Computed values

Calculations on gaseous TiCl3(OAc) (name: (acetato)trichlorotitanium) with PBE0-D3(BJ)//ωB97X-D3(BJ) (remark: not checked against measurements) yield a vertical ionization energy of 10.83 eV, an adiabatic ionization energy of 10.04 eV, a vertical electron affinity of 2.11 eV, an adiabatic electron affinity of 2.62 eV and an anion vertical detachment energy of 3.08 eV. Calculations on gaseous GeH2(NMe3) (name: dihydrido(trimethylamine)germanium) with CCSD(T)//ωB97X-D3(BJ) (remark: not checked against measurements) yield a vertical ionization energy of 7.62 eV, an adiabatic ionization energy of 6.97 eV, an adiabatic electron affinity (the anion is in loosely held pieces) of 0.02 eV and an anion vertical detachment energy (the anion is in loosely held pieces) of 1.24 eV. Calculations on gaseous Sn(acac)2 (name: bis(acetylacetonato)tin) with r2SCAN-D4//ωB97X-D3(BJ) (remark: not checked against measurements) yield a vertical ionization energy of 7.97 eV, an adiabatic ionization energy of 7.27 eV, an adiabatic electron affinity of 0.48 eV and an anion vertical detachment energy of 1.04 eV. With PBE0-D3(BJ)//ωB97X-D3(BJ), we obtain for gaseous PFCl (name: chlorofluorophosphorus) (remark: not checked against measurements) a vertical ionization energy of 9.05 eV, an adiabatic ionization energy of 8.83 eV, a vertical electron affinity of 0.85 eV, an adiabatic electron affinity of 1.08 eV and an anion vertical detachment energy of 1.31 eV. Calculations on gaseous CoCl2Br (name: bromodichlorocobalt) with PBE0-D3(BJ)//ωB97X-D3(BJ) (remark: not checked against measurements) yield a vertical ionization energy of 10.71 eV, an adiabatic ionization energy (the cation is rearranged) of 10.32 eV and an adiabatic electron affinity of 4.29 eV. Calculations on gaseous tBu (name: tert-butyl radical) with PBE0-D3(BJ)//ωB97X-D3(BJ) (remark: not checked against measurements) yield a vertical ionization energy of 7.15 eV. Calculations on gaseous IrCl(CO)2 (name: dicarbonylchloroiridium) with B2GP-PLYP-D3(BJ)//ωB97X-D3(BJ) (remark: not checked against measurements) yield a vertical ionization energy of 9.77 eV, an adiabatic ionization energy of 9.68 eV, a vertical electron affinity of 1.67 eV, an adiabatic electron affinity of 2.16 eV and an anion vertical detachment energy of 2.71 eV. Calculations on gaseous W(CO)(NO) (name: carbonyl(nitrosyl)tungsten) with B2GP-PLYP-D3(BJ)//ωB97X-D3(BJ) (remark: not checked against measurements; spin-contaminated) yield a vertical ionization energy of 7.57 eV, a vertical electron affinity of 2.03 eV, an adiabatic electron affinity of 2.10 eV and an anion vertical detachment energy of 2.13 eV. With r2SCAN-D4//ωB97X-D3(BJ), we obtain for gaseous B(OiPr) (name: isopropoxoboron) (remark: not checked against measurements) a vertical ionization energy of 8.59 eV and an adiabatic ionization energy of 8.24 eV. Calculations on gaseous Se(SH)2 (name: bis(sulfanyl)selenium) with CCSD(T)//ωB97X-D3(BJ) (remark: not checked against measurements) yield a vertical ionization energy of 9.42 eV, an adiabatic ionization energy of 8.62 eV, an adiabatic electron affinity of 1.16 eV and an anion vertical detachment energy of 2.34 eV. Calculations on gaseous NEt (name: ethylnitrene) with r2SCAN-D4//ωB97X-D3(BJ) (remark: not checked against measurements) yield a vertical ionization energy of 10.56 eV, an adiabatic ionization energy (the cation is rearranged) of 6.86 eV, a vertical electron affinity of 0.12 eV and an anion vertical detachment energy of 0.27 eV. Calculations on gaseous IrO(OH)2 (name: dihydroxooxoiridium) with PBE0-D3(BJ)//ωB97X-D3(BJ) (remark: not checked against measurements) yield a vertical ionization energy of 9.60 eV, an adiabatic ionization energy of 9.29 eV and a vertical electron affinity of 1.28 eV. With CCSD(T)//ωB97X-D3(BJ), we obtain for gaseous BMe(OH2) (name: aqua(methyl)boron) (remark: not checked against measurements) a vertical ionization energy of 9.40 eV and an adiabatic ionization energy of 6.59 eV. Calculations on gaseous RuH (name: ruthenium monohydride) with B2GP-PLYP-D3(BJ)//ωB97X-D3(BJ) (remark: not checked against measurements; not a one-electron transition, so may not be a spectrum's first strong band) yield a vertical ionization energy of 8.20 eV. Calculations on gaseous V(OMe)2 (name: dimethoxovanadium) with PBE0-D3(BJ)//ωB97X-D3(BJ) (remark: not checked against measurements) yield a vertical ionization energy of 7.25 eV, an adiabatic ionization energy of 7.11 eV, a vertical electron affinity of 0.12 eV, an adiabatic electron affinity of 0.16 eV and an anion vertical detachment energy of 0.15 eV. Calculations on gaseous HfF3(NH3) (name: amminetrifluorohafnium) with ωB97M-V//ωB97X-D3(BJ) (remark: not checked against measurements) yield a vertical ionization energy of 6.93 eV, an adiabatic ionization energy of 5.80 eV, a vertical electron affinity of 0.50 eV, an adiabatic electron affinity of 0.68 eV and an anion vertical detachment energy of 0.86 eV.